V3Se4 (P-1), +1.5% uniaxial strain along [100]
functional: DFT (PBEsol)
longest Se–neighbour distance in the first coordination sphere: 2.703 Å
mean transverse strain ε$_{trans}$: -0.305 %

FeSeO (P2$_{1}$/c), (100) in-plane biaxial strain of +1.2%
functional: HSE06 hybrid DFT
longest Se–neighbour distance in the first coordination sphere: 2.368 Å
strain perpendicular to the (100) plane: -0.457 %

PbCd2ZnSe4 (Cm), -0.8% biaxial strain in the (010) plane
functional: HSE06 hybrid DFT
longest Se–neighbour distance in the first coordination sphere: 2.850 Å
strain perpendicular to the (010) plane: 0.840 %

selenium monosulfide (SeS) (P1), at 1.5 GPa
functional: HSE06+D3
longest Se–neighbour distance in the first coordination sphere: 2.355 Å
(V − V$_{0}$)/V$_{0}$: -13.76 %

K$_{2}$SnSeTe (P2$_{1}$/m), under uniaxial strain of +2.25% in the [010] direction
functional: HSE06 hybrid DFT
longest Se–neighbour distance in the first coordination sphere: 2.578 Å
mean transverse strain ε$_{trans}$: -0.469 %

VSnS3Se (Ima2), -2% biaxial strain in the (001) plane
functional: DFT (PBEsol)
longest Se–neighbour distance in the first coordination sphere: 2.944 Å
strain perpendicular to the (001) plane: 0.907 %

MgIn2Se2Te2 (C2), -3.6% biaxial strain in the (001) plane
functional: HSE06 hybrid DFT
longest Se–neighbour distance in the first coordination sphere: 2.605 Å
strain perpendicular to the (001) plane: 2.828 %

Ta$_{2}$Se$_{3}$ (P2$_{1}$/m), (100) in-plane biaxial strain of -1.5%
functional: r2SCAN meta-GGA
longest Se–neighbour distance in the first coordination sphere: 3.030 Å
strain perpendicular to the (100) plane: 0.945 %

BaSnCuSe$_{3}$ (P2$_{1}$/m), (010) in-plane biaxial strain of -1%
functional: r2SCAN meta-GGA
longest Se–neighbour distance in the first coordination sphere: 2.897 Å
strain perpendicular to the (010) plane: 0.676 %

β-gallium(III) selenide, under uniaxial strain of +1% in the [001] direction
functional: r2SCAN meta-GGA
longest Se–neighbour distance in the first coordination sphere: 2.470 Å
mean transverse strain ε$_{trans}$: -0.236 %

germanium diselenide (GeSe$_{2}$) (Fdd2), (100) in-plane biaxial strain of +2.4%
functional: r2SCAN meta-GGA
longest Se–neighbour distance in the first coordination sphere: 2.391 Å
strain perpendicular to the (100) plane: -1.412 %

C4H8N2O2Se (P-1), +1.5% uniaxial strain along [010]
functional: HSE06+D3
longest Se–neighbour distance in the first coordination sphere: 1.931 Å
mean transverse strain ε$_{trans}$: -0.314 %

Mo$_{2}$ReSSe$_{5}$ (Cm), at 2 GPa
functional: r2SCAN+D3(BJ)
longest Se–neighbour distance in the first coordination sphere: 2.534 Å
(V − V$_{0}$)/V$_{0}$: -3.797 %

selenium (Se) (C2/c), at 8 GPa
functional: rev-vdW-DF2
longest Se–neighbour distance in the first coordination sphere: 2.606 Å
(V − V$_{0}$)/V$_{0}$: -26.13 %

Y$_{3}$GaSe$_{2}$ (Immm), at 6 GPa
functional: r2SCAN meta-GGA
longest Se–neighbour distance in the first coordination sphere: 2.861 Å
(V − V$_{0}$)/V$_{0}$: -6.876 %